| crystal | space group | functional | remark | energy difference ΔE with respect to the P-1 arrangement having 46% dissimilar-atom pairs [meV/atom] |
|---|---|---|---|---|
| AgAu3O4 | P1 | SOGGA | doubtful: it includes the strain energy of another functional's geometry | 3.132 |